Computed values

compound, symmetry, method, ⟨d⟩ from the Ru site to its 10 NNs [Å]
RuNi3Ge2Si2, Pm, DFT (PBEsol), 2.592
Ru2Co2GeSi3, Pm, DFT (PBEsol), 2.606
Ru2Pt2GeSi3, Pm, DFT (PBE), 2.673